Calculated properties

formula & system & theory & remark & result \\
\hline
Si dangling bond (backed by one Ge, one O and one Si) near the interface of HfO$_2$/SiO$_2$ on Si$_{0.75}$Ge$_{0.25}$(001) strained to Si & 0.6 Å into the Si0.75Ge0.25 from interface 1, the upper (001) face of Si0.75Ge0.25 against SiO2, total charge 0, reaction: Si-F + H2O → Si-OH + HF & r²SCAN & one path at one site in one model; not checked against measurements & initial-state energy E$_{IS}$ referenced to the isolated neutral passivated dangling bond and H$_2$O(g) -1.64 eV; relative energy of the final state (zero = neutral passivated site alone + H$_2$O gas) 0.23 eV \\
threefold-coordinated Si with a dangling bond and three Si neighbours near the interface of SiO$_2$ with Si$_{0.75}$Ge$_{0.25}$(001) pseudomorphically strained to Si & 0.8 Å into the Si0.75Ge0.25 from interface 2, total charge 0, reaction: Si-H + H2O → Si-OH + H2 & RPBE & one path at one site in one model; not checked against measurements & initial-state energy E$_{IS}$ referenced to the isolated neutral passivated dangling bond and H$_2$O(g) 0.94 eV; transition-state energy E$_{TS}$ referenced to the isolated neutral passivated dangling bond and H$_2$O(g) 2.07 eV; relative energy of the final state (zero = neutral passivated site alone + H$_2$O gas) 0.72 eV \\
a Si dangling bond (backed by two O and one Si) near the interface of SiO2 on Si(001) (model 2) & 0.9 Å into the amorphous SiO2 from interface 1, total charge 0, reaction: Si-H + H2O → Si-OH + H2 & r2SCAN+rVV10 & one path at one site in one model; not checked against measurements & initial-state energy E$_{IS}$ referenced to the isolated neutral passivated dangling bond and H$_2$O(g) -0.44 eV; transition-state energy E$_{TS}$ referenced to the isolated neutral passivated dangling bond and H$_2$O(g) 1.01 eV \\
near-interface Si dangling bond (back bonds: 2 Si, 1 O) in a HfO$_2$/SiO$_2$/Si(001) stack & 0.6 Å into the Si from interface 1, the upper (001) face of Si against SiO2, total charge 0, reaction: Si-Cl + H2O → Si-OH + HCl & HISS & one path at one site in one model; the bonds that change differ from those named; not checked against measurements & initial-state energy E$_{IS}$ referenced to the isolated neutral passivated dangling bond and H$_2$O(g) 1.90 eV; transition-state energy E$_{TS}$ referenced to the isolated neutral passivated dangling bond and H$_2$O(g) 2.34 eV; relative energy of the final state (zero = neutral passivated site alone + H$_2$O gas) -0.85 eV \\
near-interface C dangling bond with three Si neighbours in SiO$_2$ on the polar 4H-SiC surfaces & 0.8 Å into the 4H-SiC from interface 2, the C face, (000-1), of 4H-SiC against SiO2, total charge 0, reaction: C-H + H2O → C-OH + H2 & r²SCAN & one path at one site in one model; not checked against measurements & initial-state energy E$_{IS}$ referenced to the isolated neutral passivated dangling bond and H$_2$O(g) 0.96 eV; transition-state energy E$_{TS}$ referenced to the isolated neutral passivated dangling bond and H$_2$O(g) 5.05 eV; relative energy of the final state (zero = neutral passivated site alone + H$_2$O gas) 3.25 eV \\
a Ge dangling bond (backed by three O) near the interface of GeO2 on Ge(001) & 3.7 Å into the amorphous GeO2 from interface 2, total charge 0, reaction: Ge-H + H2O → Ge-OH + H2 & HISS & one path at one site in one model; not checked against measurements & initial-state energy E$_{IS}$ referenced to the isolated neutral passivated dangling bond and H$_2$O(g) -0.43 eV; transition-state energy E$_{TS}$ referenced to the isolated neutral passivated dangling bond and H$_2$O(g) 2.02 eV \\